DFT results

- α-gallium nitride, complex of a B atom occupying a Ga lattice site and a Mn atom occupying a Ga lattice site, charge +1, C1 symmetry, local vibrational mode: the highest of 10: PBEsol at r2SCAN's lattice (remark: may lie within the host's longitudinal optical band) mode frequency (harmonic) 755 1/cm
- a shorted capacitor of polar (Pca21) Hf0.5Zr0.5O2 (001) between Nb(110) electrodes, 8 cation planes thick, ordered alloy, bcc Nb strained to fit the film, abrupt single-domain model, polarization counted from cubic fluorite: PBEsol with a finer k-mesh on r2SCAN+rVV10 geometries (remark: the same calculation in HSE06 missed its lab check) n-type Schottky barrier with polarisation pointing towards the interface 0.85 eV
- a-InGaZnO (In:Ga:Zn = 3:1:2), O atom (neighbours In at 2.09 Å (which has 6 O), Zn at 2.15 Å (5 O), In at 2.21 Å (6 O), In at 2.29 Å (6 O)), defect-free, quenched sample 7, 1 eV broadening, energy scale calibrated to ZnO's measured peak: r2SCAN with a full core hole (remark: such values missed their lab check; a learned potential made the glass) oxygen K-edge XAS onset (0.25 Mb cross-section threshold) 531.42 eV, normalized first moment of the O K-edge XAS spectrum over 528–548 eV 538.22 eV, O K-edge XAS peak position (1st of 2 peaks) 533.6 eV, energy of the 2nd of 2 peaks in the O K-edge XANES 537.8 eV
- vitreous InGaZnO4, reaction Zn-O + HCl → Zn-Cl + H-O of one molecule with one Zn-O bond, at one 1.92 Å bond picked for a low transition state, with the attacked Zn bonded to 4 O, and the leaving O to 2 Ga and 1 Zn at angles of 122° and 123° to the bond: r2SCAN+rVV10 (remark: a learned potential made the glass; other bonds change too; the molecule falls apart with no barrier; the attacked bond doesn't fully break; the energy may include a settling of the glass) ZPVE contribution to the reaction energy ΔEr (w.r.t. the gas-phase reactant and guest-free glass) 0.12 eV
- reaction Al(CH3)2Cl* → Al(CH3)Cl* + CH3* on Al-terminated RuAl(100) precovered with 2.5 acac per nm², 1.61 nm² cell, acac: acetylacetonate: harmonic transition-state theory on RPBE//rev-vdW-DF2 (remark: the saddle has no imaginary mode on a rigid slab; may be too fast, as any rise to the separated fragments isn't counted) lg(k_fwd/s⁻¹) at 200 °C -0.8, lg(k_fwd/s⁻¹) at 300 °C 1.4, lg(k_fwd/s⁻¹) at 400 °C 2.9
- Gd:ZrO2 in the antipolar Pbca phase, 12.5 cation% Gd, with compensating V_O on 3.12% of O sites, clamped to the polar phase's (001) plane at -2% biaxial strain, in its own lowest orientation, one quasi-random Zr28Gd4O62 cell: HSE06 on r2SCAN+rVV10 geometries (remark: not checked against measurements) relative phase energy with the monoclinic film taken as zero -4.1 meV per formula unit
- reaction Si3H8* → SiH3SiHSiH3* + H* on Si-terminated IrSi(011) (axes b < a < c) precovered with 8.9 Cl per nm², 1.57 nm² cell: optB88-vdW//rev-vdW-DF2 (remark: the same calculation in rev-vdW-DF2 missed its lab check on clean surfaces' barriers; it binds differently on the clean surface; the clean surface's value is doubtful) ETS(covered) − ETS(clean), both relative to the gas phase 0.86 eV
- gas-phase dissociation MoO2H(iPr-amd)⁺ (rearranged) → Mo(O)H(iPr-amd) + O⁺, iPr-amd: N,N'-diisopropylacetamidinato: ωB97M-V//ωB97X-D3(BJ) (remark: not checked against measurements; a ground state's spin is unsure) fragmentation energy at 0 K 13.71 eV
- titanium disilicide (TiSi2) in #180, C40 structure, in shear on (11-21) along [-12-1-3], other stresses relaxed: r²SCAN strain normal to the shear plane at 21% shear strain -0.7 %, strain normal to the shear plane at 24.5% shear strain 0.2 %, strain normal to the shear plane at 26.2% shear strain 0.8 %, strain normal to the shear plane at 28% shear strain 2.4 %
- perovskite BaTiO3 with 4 Ba replaced by Pb in a supercell of 8 formula units, one quasi-random cell, stress-free: r2SCAN+rVV10 (remark: not checked against measurements) energy with respect to 0.5 BaTiO3 + 0.5 PbTiO3 in their perovskite phases 13.6 meV per formula unit
- W in place of Hf at the 180° domain wall on (100) in polar orthorhombic (Pca21) HfO2, with the tetragonal pattern kept and the polar layers in register, charge +2, defect at (0, 0, 0) of the non-polar parent's cell, one defect per 51 Å² of wall, wall moving with oxygen staying in its cation tetrahedron: LDA on r2SCAN+rVV10 geometries (remark: not checked against measurements; depends on the cell's width) barrier to domain-wall motion in the defect-free reference, same wall area 0.316 eV
- gas-phase SiH2Cl2 activation by Mo(CH2CHCHCH2)2 through oxidative addition to yield Mo(CH2CHCHCH2)2(SiH2Cl)Cl: ωB97X-D3(BJ) distance in the product between the formerly bonded Si and Cl atoms 2.56 angstrom, BO_Mayer(Si–Cl) of the broken bond in the product 0.29, Mo-Si distance in the product (new bond) 2.50 angstrom, Mo–Si Mayer bond order in the product (new bond) 0.79, Mo-Cl distance in the product (new bond) 2.45 angstrom, Mo–Cl Mayer bond order in the product (new bond) 0.78
- Br/Al(110) at a coverage of 17.8 atoms/nm², recoil ejection of Br from the surface, kick along the outward normal to the Br atom, which has 1 Br-Al bond to the surface and is outermost, 0.90 nm² cell at 0 K: r2SCAN+rVV10 on r2SCAN geometries (remark: the same calculation in r2SCAN missed its lab check on differences between elements' cohesive energies) unrelaxed binding energy of Br (cost of removal as a neutral atom, all atoms fixed) 4.04 eV
- an extra N atom in amorphous Ti35Si22N43, mean over cells, without zero-point energy: RPBE on rescaled r2SCAN geometries (remark: not checked against measurements; exchange with the host's own atoms wasn't searched, and may be easier; for H in metallic glasses such barriers are mostly above the measured ones; a learned potential made the glass) per-atom permeation barrier relative to gaseous N2 0.87 eV
- Al(N(CH3)2) adsorbed on Al/Cu-terminated θ-CuAl2(101): rev-vdW-DF2 (remark: this method missed its lab check) formation energy relative to Al(s), CH4(g), NH3(g) and H2(g) 0.82 eV
- AlH(CH3)* on Al/Rh-terminated RhAl(110) precovered with 7.9 CH3/nm², 1.01 nm² cell: r2SCAN+rVV10//rev-vdW-DF2 (remark: the same calculation in rev-vdW-DF2 missed its lab check on clean surfaces; the surface itself rearranges; the layer rearranges into a higher form than its reference, and a lower one may exist; a bond is so stretched that an adsorbate may be little more than its pieces) change in adsorption energy relative to the clean surface (positive = weaker binding) 1.23 eV
- La,P-codoped polar orthorhombic HfO2 (Pca2₁) with 3.12% La and 3.12% P on the cation sites, stress-free, one quasi-random Hf30LaPO64 cell, single domain, axis 1 the long one and 3 along the polarization as counted from fluorite: HSE06 (remark: not checked against measurements) elastic constant C11 314 GPa, elastic constant C22 369 GPa, elastic constant C33 369 GPa, elastic constant C23 133 GPa, elastic constant C13 99 GPa, elastic constant C12 120 GPa
- amorphous Ga-Zn oxide (Ga:Zn = 5:1), Ga atom (bonded to 4 O; 2.53 Å from the defect) at interstitial H (charge +1; as a hydroxyl; nearest metals Ga at 2.5 Å, Ga at 2.6 Å, Ga at 2.6 Å, Ga at 2.7 Å and Ga at 3.3 Å): HSE06 on r2SCAN geometries (remark: such values missed their lab check; a learned potential made the glass; includes a lasting rearrangement of the glass) C_Q(⁷¹Ga) 30.4 MHz
- diamond cubic Si in Fd-3m, N on Si's site next to Zn on Si's site, net spin 1 μB at charge 0 and 0 μB at charge -1: HISS (remark: such values missed their lab check) ΔE_rel at q = 0, initial geometry q = -1 0.16 eV, Huang–Rhys factor in charge state 0, starting from the geometry of charge state -1 7.0, 1D effective phonon energy ħΩ, charge 0, 0/-1 CCD 23 meV, ΔE_rel at q = -1, initial geometry q = 0 0.21 eV, Huang–Rhys factor in charge state -1, starting from the geometry of charge state 0 7.4, 1D effective phonon energy ħΩ, charge -1, 0/-1 CCD 28 meV
- clean TiN(100) slab, surface Ti atom (bonded to 5 N, and to Cl of the adsorbate; 0.1 Å below the adsorbate-free surface's top heavy atom; one of 5 alike) beside the adsorbed product of the step SiCl3* → SiCl2* + Cl* (earlier: Si2Cl6 dissociates at its bond to SiCl3; SiCl3 = trichlorosilyl), coverage 0.86 per nm²: r2SCAN on r2SCAN+rVV10 geometries (remark: the program warned about the relaxation's electronic state; the product may have lower forms) Bader effective charge of titanium in the ground state 1.85 e, atoms-in-molecules (AIM) charge on Ti with the core vacancy present and its charge counted 1.48 e, highest minus lowest initial-state Ti 2p3/2 core-level shift (CLS) among like atoms 0.42 eV
- α-cristobalite SiO2(101) with 4.9 F per nm², etch step (*O)2SiF2 + HF(g) + NH3(g) → (*O)SiF3 + *OH + NH3(g) (HF breaking the Si-O back bond, with NH3 as the proton's relay; once the site has reacted with 1 HF), 1.63 nm² cell: HSE06-D3(BJ)//r2SCAN+rVV10 with a ωB97M-V cluster correction (remark: not checked against measurements) co-adsorption energy of the two reactant molecules (negative if bound) -0.97 eV, energy of the separated products relative to the separated reactants -0.29 eV, reaction energy before product desorption (relative to isolated reactants) -1.09 eV, desorption energy of the gas-phase product 0.79 eV
- C dangling bond (three Si back bonds) near the interface of SiO2 with the polar faces of 4H-SiC, 0.8 Å into the 4H-SiC from interface 2, the C face, (000-1), of 4H-SiC against SiO2, total charge 0, reaction: C-F → bare C + F in a nearby bond: RPBE (remark: one path at one site in one model; the products have a lower arrangement; not checked against measurements) energy of the transition state relative to the final state 0.03 eV, energy of the final state relative to the initial state 4.34 eV
- p(2×2)-O/Ir(111) (0.25 ML, fcc hollow), C atom (in C3CoNO4; bonded to O, and to O and Ir of the surface) of reacted Co(CO)3(NO) (split into C2CoNO3 (on Ir) and CO (on Ir and O)), coverage 0.98 per nm²: r2SCAN ΔSCF on r2SCAN+rVV10 geometries (remark: not checked against measurements; other products may be lower) C 1s BE shift (adsorbate-free surface WF added, ref. C bound to O and Co in Co(CO)3(NO) gas) -1.61 eV, initial-state part of the C 1s shift (relative to C bonded to O and Co in gaseous Co(CO)3(NO), after adding the adsorbate-free surface's work function) 1.29 eV, final-state (screening) part of the C 1s shift (relative to C bonded to O and Co in gaseous Co(CO)3(NO), after adding the adsorbate-free surface's work function) -2.90 eV
- sinoite (disilicon dinitride oxide), Ni interstitial defect: DD-RSH-CAM distance between Ni and its nearest neighbor Si in the -4 charge state 2.36 angstrom
- single adatom of Co on Ta(110) with one quarter of its top-layer sites taken by Pt: r2SCAN+rVV10 (remark: the added element's arrangement is assumed) distance to the closest Ta atom at the energetically most favorable site 2.43 angstrom, Δz from the clean surface's topmost atom, at the most stable binding site 1.44 angstrom, net atomic charge from Bader analysis at the most stable site -0.33 e, size of the adatom's Hirshfeld spin moment at its lowest-energy binding site 1.82 Bohr magnetons
- reaction 9 Cu(acac)2(g) + 18 [Al(CH3)2Cl]2(g) → Cu9Al4(s) + 18 Al(acac)Cl2(g) + 14 Al(CH3)3(g) + 30 CH3(g), acac: acetylacetonate: ωB97M(2) with measured sublimation enthalpies and rev-vdW-DF2's formation energy of the solid (remark: the same calculation in ωB97M-V missed its lab check) ΔrH(298 K) 28.74 eV
- layered hexagonal AlN co-doped with 12.5 cat% Ga and 12.5 cat% Gd, held flat, stress-free, one quasi-random Al36Ga6Gd6N48 cell: r2SCAN+rVV10 (remark: not checked against measurements) lattice constant a 3.389 angstrom, c-axis length 4.371 angstrom
- homogeneous gas-phase protolytic reaction between Mo(CH3O)Cl4 and CH3OH producing Mo(CH3O)2Cl3 and HCl: ωB97M-V//ωB97X-D3(BJ) κ_Eckart (highest TS, 100 °C) 1, κ_Eckart (highest TS, 200 °C) 1, κ_Eckart (highest TS, 300 °C) 1, κ_Eckart (highest TS, 400 °C) 1
- niobium disilicide (NbSi2) in #180, Rh atom occupying a Nb lattice site: r²SCAN (remark: not checked against measurements) heat of solution of rhodium (references: bulk Rh and bulk Nb) 1.09 eV
- (001) silicon with Hf0.5Zr0.5O2 over an interlayer of SiO2, O atom (bonded to 1 Hf at 1.93 Å and 1 Zr at 1.99 Å with an angle of 102°; 2.4 Å from the defect's centre; 0.2 Å into the amorphous SiO2 from the SiO2/Hf0.5Zr0.5O2 interface nearest the channel's lower face) at interstitial H (charge -1; 2.2 Å into the amorphous SiO2 from the SiO2/Hf0.5Zr0.5O2 interface nearest the channel's lower face) in a stack: PBEsol ΔSCF on HSE06 geometries (remark: atoms' shifts narrowly missed their lab check; one small model of the interface) XPS binding-energy shift of O 1s from the same atom's defect-free value -1.96 eV, initial-state O 1s binding energy shift relative to the same atom in the defect-free structure -1.35 eV, O 1s chemical shift due to final-state effects, relative to the same atom in the defect-free system -0.61 eV
- the aqueous cleavage of the Ti-O bond of Ti(OH)3-OTi(OH)3 (a cluster model of TiO2) by HO2⁻ (keeping its O-O bond), 3 further explicit waters, etchant at 1 mol/L, a path on which the metal first binds the new group: ωB97M-V/C-PCM//B3LYP-D4 (remark: this method missed its lab check; in ωB97M-V/SMD it lies below a neighboring minimum, so is no barrier from that side; includes the metal's uptake of water; the metal may hold too few waters; forms with a further bridge, which can be much lower, were left out) Gibbs free energy change at 25 °C from the isolated reactants to the third transition state (transfer of hydrogen) -56.2 kJ/mol
- O vacancy with 2 added H atoms near the amorphous Al2O3/amorphous SiO2 interface, 1.7 Å into the amorphous SiO2 from interface 1: r²SCAN (remark: one site in one model; a metastable level in HSE06; the same calculation in HSE06 missed its lab check) +1/0 trap level above the valence band edge of amorphous Al2O3 1.07 eV